- BiO2 [C2/c], -3% biaxial strain in the (100) plane: DFT-PBEsol mean in-plane stress, positive in tension -5.391 GPa
- Co2Nb3Si4W [C2]: DFT-r2SCAN bulk modulus 236 GPa
- C8H18N2Te4 [C2/m], -0.75% (100) biaxial strain: r2SCAN+D3(BJ) volume 13.8 Å³/atom
- Mg5SSeTe3 [R3m], -1.2% uniaxial strain along [1-100]: DFT-HSE06 volume 29.6 Å³/atom
- RbNa2Ag3P2 [R-3m]: DFT-r2SCAN bulk modulus 34 GPa
- Ge2La4SSe [Imma], Imma ordered phase, 46% dissimilar pairs: DFT-HSE06 (remark: doubtful: it includes the strain energy of another functional's geometry) energy relative to the P2/m order -0.096 meV/atom
- O3TiZn [I4/mcm]: TASK (remark: doubtful) mean electron mass 0.84 m_e
- Ca2N3PSnTi [Pm]: MACE-MPA-0 (machine-learned potential) shear modulus (Hill average) 46.47 GPa, Young's modulus (Hill average) 119.6 GPa, Poisson's ratio (Hill average) 0.286, longitudinal speed of sound in a polycrystal 5.913 km/s, transverse speed of sound in a polycrystal 3.235 km/s, elastic Debye temperature 436.0 K
- VNiGa [P63/mmc]: rMS-RPBEl volume 12.6 Å³/atom
- GaAlAsSb [P3m1]: PET-OMAD-S (machine-learned potential) bulk modulus 54 GPa
- Sc6C2N [C2/m]: vdW-DF3-opt2 density of states within about 0.2 eV of the Fermi level 0.659 states/eV per atom
- In2Al4PSb5 [P3m1], on the lattice of In2Ga4PSb5: DFT-PBEsol reflectance at 589 nm 41.62 %, refractive index at 589 nm 4.556, extinction coefficient at 589 nm 0.592, refractive index at 193 nm 0.806, extinction coefficient at 193 nm 2.231